Calculated properties

Sc-Nb-Pd compound Sc2NbPd9 (space group P4/mmm) by r²SCAN -> resistivity times mean free path along worst axis 37.4 ×10⁻¹⁶ Ω m²